{"formula": "Al–VO pair (threefold O site) in polar-phase HfO2 for Δμ(O) = −2 eV", "xc": "VASP (PBEsol, Makov-Payne)", "adiabatic detrapping energy of the first captured electron [eV]": 1.19, "optical trap depth of the first electron [eV]": 2.22, "effective Hubbard U of the defect [eV]": 0.172, "binding energy Eb [eV]": 1.19}